DFT results

Crystal, Space group, Case, Theory, Remark, Energy of formation [eV]
Hf3Zr3GaBi2, P-62m, "neutral Bi vacancy, 27-atom cell, from the pure elements", DFT-PBEsol, -, 3.89
Hf4TiCN4, I4/m, "neutral carbon self-interstitial (C_i), relative to the pure elements, supercell of 30 atoms", DFT-PBEsol, -, 3.98
In2Al2NAs3, Amm2, "neutral Al vacancy, 32-atom cell, from the pure elements", PET-OMAD-S (machine-learned potential), -, 3.14
NbOBrI2, C2, "neutral iodine vacancy defect (VI) (site 1 of 2), relative to the pure elements, supercell of 30 atoms", r2SCAN+D3(BJ)-ATM, doubtful: it includes the strain energy of another functional's geometry, 1.72
Al3B5N5P3, Cm, "neutral boron vacancy defect (VB) (site 1 of 5), relative to the pure elements, supercell of 32 atoms", vdW-DF2, doubtful: it includes the strain energy of another functional's geometry, 4.06
Mg5Ni3O8, R-3m, "neutral Mg vacancy (site 3 of 3), 32-atom cell, from the pure elements", BEEF-vdW, doubtful: it includes the strain energy of another functional's geometry, 4.61
Al4TiGeO10, Amm2, "neutral Al vacancy (site 2 of 2), 48-atom cell, from the pure elements", DFT-PBEsol, -, 12.49
LaNi4Cu, P-6m2, "neutral La interstitial, 36-atom cell, from the pure elements", DFT-r2SCAN, -, 3.77
Ti4PdS8, F-43m, "neutral Pd vacancy, 52-atom cell, from the pure elements", rev-vdW-DF2, doubtful: it includes the strain energy of another functional's geometry, -0.05
Ni5AlAs, P4/mmm, "neutral Ni vacancy (10-fold site), 28-atom cell, from the pure elements", DFT-PBEsol, -, 1.26
BaLaTe2, P63/mmc, "neutral La interstitial, 32-atom cell, from the pure elements", DFT-r2SCAN, -, 3.14
WTi2SnS8 (tungsten titanium tin sulfide), C2/m, "neutral titanium vacancy defect (VTi), relative to the pure elements, supercell of 36 atoms", rev-vdW-DF2, doubtful: it includes the strain energy of another functional's geometry, 5.85
La-Cu-Zn compound LaCu2Zn2, I4/mmm, "neutral copper self-interstitial (Cu_i), relative to the pure elements, supercell of 25 atoms", DFT-r2SCAN, -, 0.78
CsSrF3 (cesium strontium fluoride), R-3c, "neutral fluorine vacancy defect (VF), relative to the pure elements, supercell of 30 atoms", DFT-r2SCAN, -, 6.57
MgCu3Zn9, P-1, "neutral Mg-on-Zn antisite (14-fold site), 26-atom cell, from the pure elements", N12, doubtful: it includes the strain energy of another functional's geometry, 0.02
GaAl2N2As, P1, "neutral N vacancy (next to 3 Al and 1 Ga), 24-atom cell, from the pure elements", r2SCAN+SOC, doubtful: it includes the strain energy of another functional's geometry, 4.18
YFe2O4 (yttrium iron oxide), C2/m, "neutral oxygen vacancy defect (VO) (next to 1 Fe), relative to the pure elements, supercell of 28 atoms", DFT-HSE06, doubtful: it includes the strain energy of another functional's geometry, 3.24
Y-Ag-Al compound YAg7Al5, C2, "neutral aluminum antisite on the silver site (AlAg) (next to 5 Ag, 5 Al and 2 Y), relative to the pure elements, supercell of 26 atoms", DFT-PBEsol, -, 0.27
Ca-Zr-Ir compound CaZrIr2, P4/mmm, "neutral zirconium antisite on the iridium site (ZrIr), relative to the pure elements, supercell of 32 atoms", DFT-r2SCAN, -, 2.69
Sn2HfF8 (tin hafnium fluoride), -, "neutral fluorine vacancy defect (VF) (site 3 of 3) in a sheet, relative to the pure elements, supercell of 33 atoms", r2SCAN+D3(BJ), -, 5.19
CaNi4Sb2 (calcium nickel antimonide), P42/mnm, "neutral interstitial hydrogen (H_i), relative to the pure elements, supercell of 28 atoms", SOGGA11, doubtful: it includes the strain energy of another functional's geometry, 0.11
TiS2I2, C2/m, "neutral sulfur vacancy defect (VS) (site 1 of 2), relative to the pure elements, supercell of 30 atoms", TM, doubtful: it includes the strain energy of another functional's geometry, 0.47
Mg2Pt5Au, Pbam, "neutral Mg vacancy, 32-atom cell, from the pure elements", PET-OMAD-S (machine-learned potential), -, 3.07
Ca2Pt7CuP3, I-4m2, "neutral Pt vacancy (site 2 of 4), 26-atom cell, from the pure elements", DFT-PBEsol, -, 1.74
Hf2SnSe5Te, Cm, "neutral tin self-interstitial (Sn_i), relative to the pure elements, supercell of 27 atoms", r2SCAN+D3(BJ), -, 0.18
Ge11Si, Pm, "neutral silicon vacancy defect (VSi), 48-atom supercell, Si-rich conditions", DFT (LDA), doubtful: it includes the strain energy of another functional's geometry, 2.78
InTe, C2/m, "neutral Te vacancy (site 2 of 3), 36-atom cell, In-rich", optB88-vdW, doubtful: it includes the strain energy of another functional's geometry, 1.04
filled skutterudite ThFe4P12, -, "neutral thorium antisite on the iron site (ThFe), relative to the pure elements, supercell of 34 atoms", SevenNet-l3i5 (machine-learned potential), -, 2.88
In2GaAs2Sb, Pmm2, "neutral arsenic vacancy defect (VAs) (site 3 of 4), relative to the pure elements, supercell of 24 atoms", r2SCAN+rVV10, -, 2.64
Ru5Pt7, Cm, "neutral C interstitial, 36-atom cell, Pt-rich", DFT-PBEsol, -, 1.63
Sn3SbBi3, P-1, "neutral tin vacancy defect (VSn) (site 2 of 3), relative to the pure elements, supercell of 28 atoms", DFT-r2SCAN, -, 0.50
In3Ga2Al3P8 (indium gallium aluminum phosphide), Pm, "neutral gallium antisite on the aluminum site (GaAl) (site 3 of 3), relative to the pure elements, supercell of 32 atoms", DFT-HSE06, doubtful: it includes the strain energy of another functional's geometry, 0.44